- bixbyite-In2O3(001)/a-Al2O3 heterostructure, mean line of the regular In atoms inside the bixbyite In2O3 in a stack: PBEsol on HSE06 geometries (remark: one small model of the interface) site-to-site standard deviation of the initial-state In 3d binding energy shift 0.08 eV